Calculated properties

[r2SCAN] In3Ga3PAs5 (space group R3), +0.5% uniaxial strain along [0001] (remark: doubtful: the gap is so narrow that the bands may be crossed or inverted): calculated electronic band gap = 0.11 eV
[PBEsol] MnV2Te4 (space group Cm): near-Fermi-level density of states (DOS, window half-width ≈ 0.2 eV) = 0.917 states/eV per atom, spin polarisation of the electronic states near the Fermi level = -15.81 %
[LAK] InAlO3 (space group Pm-3m): mean atomic volume = 10.0 Å^3/atom
[WC] SrTi2ZrO6 (space group P4/mmm): near-Fermi-level density of states (DOS, window half-width ≈ 0.2 eV) = 0.493 states/eV per atom
[LDA] HfSnS2Se2 (space group P2/m): mean atomic volume = 22.6 Å^3/atom
[PBEsol] Zn6STe5 (space group P3m1): strong-absorption onset (α = 10 μm⁻¹) = 2.638 eV, reflectivity at 589 nm = 29.53 %, index of refraction at 589 nm = 3.365, Im(ñ) at 589 nm = 0.216, index of refraction at 193 nm = 1.316, Im(ñ) at 193 nm = 2.368
[HSE06] InTaNi2 (space group P4/mmm): lowest zone-centre optic mode frequency (negative when imaginary) = 91.55 cm^-1
[PBEsol] Ge4SSe3 (space group P4/mmm): formation energy = -0.24 eV atom⁻¹